Simulation summary

Compound  Space group  System  Theory  Remark  Result
BePbSb₂  I-42d, #122  +1% biaxial strain in the (100) plane  r2SCAN meta-GGA  -  frequency of the lowest Γ-point optical mode (negative values denote imaginary frequencies) 45.30 1/cm
AlPt₆Ta  P4/mmm, #123  -  GGA-PBEsol  -  frequency of the lowest Γ-point optical mode (negative values denote imaginary frequencies) 87.83 1/cm
CSScY  R3m, #160  -  HSE06 hybrid DFT  -  frequency of the lowest Γ-point optical mode (negative values denote imaginary frequencies) 167.6 1/cm
Co₃Si₄W  R3, #146  -  GGA-PBEsol  -  frequency of the lowest Γ-point optical mode (negative values denote imaginary frequencies) 129.5 1/cm
Cd₄Mg₂S₇Zn  R3m, #160  -  r2SCAN meta-GGA  -  frequency of the lowest Γ-point optical mode (negative values denote imaginary frequencies) 25.59 1/cm; directionally averaged lattice thermal conductivity κL at 300 K 8.419 W m-1 K-1; lattice thermal conductivity κ⊥ (normal to c) at 300 K 9.491 W m-1 K-1; isotropic average of the lattice thermal conductivity tensor at 300 K in the absence of isotopic disorder 8.722 W m-1 K-1
Ag8Al  I4/mmm  +3% biaxial strain in the (110) plane, other dimensions held  r2SCAN meta-GGA  -  frequency of the lowest Γ-point optical mode (negative values denote imaginary frequencies) 64.36 1/cm
GeNi₅  Cmmm, #65  -  HSE06 hybrid DFT  doubtful: the result may have an error that comes from the set-up or the analysis  frequency of the lowest Γ-point optical mode (negative values denote imaginary frequencies) -159.9 1/cm
C₃NbTaTi  P-3m1, #164  -  GGA-PBEsol  -  frequency of the lowest Γ-point optical mode (negative values denote imaginary frequencies) 81.73 1/cm; basal-plane ρe-ph at 300 K 19.46 μΩ cm; c-axis ρe-ph at 300 K 20.84 μΩ cm; λep 0.581; electron MFP at 300 K 5.265 nm